Calculated properties

Formula & System & Method & Remark & Substitution energy [eV] \\
\hline
InSbSe₃ & Ti incorporated on the In sublattice in a sheet, 1 in 4 & DFT-LDA & doubtful: it includes the strain energy of another functional's geometry & -1.24 \\